{"compound": "Cu2HgSnTe2S2(100) surface", "space_group": "C2, no. 5", "method": "r²SCAN+rVV10", "valence band maximum below the vacuum level [eV]": 4.89}
{"compound": "ordered Mg0.5Cd1.5Sb4SiBr8(0001) surface", "space_group": "P-3m1, no. 164", "method": "r²SCAN+rVV10", "valence band maximum below the vacuum level [eV]": 4.42}
{"compound": "Th2TaVN6(010) surface", "space_group": "P2_1/c, no. 14", "method": "r2SCAN", "valence band maximum below the vacuum level [eV]": 4.99}
{"compound": "RuBr2", "space_group": "P-3m1", "system": "(0001) surface", "method": "r²SCAN+rVV10", "valence band maximum below the vacuum level [eV]": 5.02}